crystal	space group	functional	result
La2Th	P6/mmm	r²SCAN+rVV10	calculated bandgap 0.00 eV
ZnFe5O9	P-1	r²SCAN+U	maximum local magnetic moment 3.89 μB; magnetisation μ0M 0.31 T; abs(P(EF)) 100 %; energy advantage of parallel spin alignment over the best alternative arrangement -179 meV per magnetic atom
Li2Ca2MgSn2Te6	R3m	G0W0 from r²SCAN (with r²SCAN's spin-orbit coupling added)	calculated spin-orbit-corrected G0W0 minimum direct gap 1.25 eV; calculated offset of the smallest direct gap above the band gap in G0W0 with SOC 0.00 eV
Pt12Cu8Be	C2/m	r2SCAN meta-GGA	V/N 13.8 Å³ per atom